## AlNi6Ge (P4/mmm)
r2SCAN meta-GGA results
interband ε2 (3 eV): 8.8
interband ε2 (5 eV): 8.4

## Rh2Th (P63/mmc)
r2SCAN meta-GGA results
interband ε2 (3 eV): 20
interband ε2 (5 eV): 14

## Ag6Ca2Ba (P6/mmm)
r2SCAN meta-GGA results
interband ε2 (3 eV): 4.4
interband ε2 (5 eV): 3.6

## Ba2Ag3In6 (P-62m)
r2SCAN meta-GGA results
interband ε2 (3 eV): 13
interband ε2 (5 eV): 3.2